Simulation summary

We ran SCAN on WCu2Ni [I4/mmm] and found that its mean density of states in a window of roughly ±0.2 eV centred on E_F is 0.588 states/eV per atom and its average electron speed at the Fermi level is 2.977 10⁵ m/s. When Mg6AuGa [I4/mmm] is calculated with HSEsol, the calculated band gap E_g is 0.00 eV. We ran MS-B86bl on Al2Ga2S5Se [C2] and found that its CBM effective mass is 0.45 m₀. We ran mBEEF on aluminium niobate [F-43m] and found that its calculated band gap E_g is 5.43 eV.